DFT results

Q: What does r²SCAN give for the RbHgBiBr6(11-20) surface (P312) (3.7 Å film)?
A: The specific surface energy is 0.14 J m⁻².

Q: What does HSEsol give for the VHf2NbC4(010) surface (C2/m) (4.7 Å film) (remark: doubtful: it includes the strain energy of another functional's geometry)?
A: The specific surface energy is 3.79 J m⁻².

Task: estimate the PBEsol result for the Sc4PtAu2Zn(11-20) surface (R-3m) (4.7 Å film).
Answer: specific surface energy 1.30 J m⁻²

Q: What does PET-OMat-S (machine-learned potential) give for the CeRuSi3(100) surface (I4mm) (4.1 Å film)?
A: The specific surface energy is 1.28 J m⁻².

Q: What does HSE06 give for the LiYbPb(11-20) surface (P-6m2) (4.8 Å film) (remark: doubtful: it includes the strain energy of another functional's geometry)?
A: The specific surface energy is 0.73 J m⁻².

Q: What does PET-OMat-S (machine-learned potential) give for the (010) surface of TlMnCl3 (Pnma) (5.6 Å film)?
A: The specific surface energy is 0.12 J m⁻².

Q: What does r²SCAN give for the Zr3ZnIn2(110) surface (P4/mmm) (6.5 Å film)?
A: The specific surface energy is 1.45 J m⁻².

Task: estimate the r²SCAN result for the HfTeH2(11-20) surface (R3m) (5.3 Å film).
Answer: specific surface energy 0.61 J m⁻²

Task: estimate the PBEsol result for the ordered MgSe0.5Te0.5(11-20) surface (R-3m) (12.1 Å film).
Answer: specific surface energy 0.62 J m⁻²

Q: What does r2SCAN+rVV10 give for the MgNi2H3(110) surface (Cmce) (4.0 Å film) (remark: doubtful: it includes the strain energy of another functional's geometry)?
A: The specific surface energy is 1.21 J m⁻².

Q: What does PET-OMat-S (machine-learned potential) give for the Zr2TiN(11-20) surface (P63/mmc) (7.9 Å film)?
A: The specific surface energy is 1.74 J m⁻².

Task: estimate the HSE06 result for the (11-20) surface of HfPdNiAl (P-6m2) (10.4 Å film) (remark: doubtful: it includes the strain energy of another functional's geometry).
Answer: specific surface energy 2.03 J m⁻²

Q: What does HSE06 give for the (11-20) surface of MgCd2Se2Te (P3m1) (8.7 Å film)?
A: The specific surface energy is 0.29 J m⁻².

Q: What does HSE06 give for the NaTlO2(101) surface (I41/amd) (12.8 Å film)?
A: The specific surface energy is 0.48 J m⁻².

Q: What does PBEsol give for the (11-20) surface of CaSb (R3m) (4.8 Å film)?
A: The specific surface energy is 0.66 J m⁻².

Q: What does PBEsol give for the (100) surface of HgTl4S2 (P-1) (11.6 Å film)?
A: The specific surface energy is 0.22 J m⁻².

Q: What does HSE06 give for the TlF(010) surface (Pmmn) (8.9 Å film)?
A: The specific surface energy is 0.12 J m⁻².

Q: What does optB88-vdW give for the Ca2MgSbBi(100) surface (Cmc21) (9.4 Å film) (remark: doubtful: it includes the strain energy of another functional's geometry)?
A: The specific surface energy is 0.91 J m⁻².

Task: estimate the PET-OMat-S (machine-learned potential) result for the WMoCr(11-20) surface (P3m1) (6.5 Å film).
Answer: specific surface energy 3.04 J m⁻²

Q: What does HSE06 give for the Pd8AuIn2(001) surface (Immm) (18.0 Å film) (remark: doubtful: it includes the strain energy of another functional's geometry)?
A: The specific surface energy is 1.42 J m⁻².

Task: estimate the PET-OMat-S (machine-learned potential) result for the (110) surface of BaMg (P4/mmm) (12.2 Å film).
Answer: specific surface energy 0.30 J m⁻²

Task: estimate the SevenNet-0 (machine-learned potential) result for the SrMg2P2O8(10-11) surface (P-3) (3.9 Å film).
Answer: specific surface energy 0.54 J m⁻²

Task: estimate the r²SCAN result for the Au4Al(010) surface (Cmmm) (9.7 Å film).
Answer: specific surface energy 1.00 J m⁻²

Task: estimate the mBEEF result for the ScNiSn(110) surface (F-43m) (4.3 Å film) (remark: doubtful: it includes the strain energy of another functional's geometry).
Answer: specific surface energy 1.38 J m⁻²